First-principles data

r²SCAN+rVV10 predicts that Na2SiS3 (Cc) has an E_f of -1.16 eV per atom.

DFT (r2SCAN) gives TaRuP (Pnma) an E_f of -0.84 eV per atom.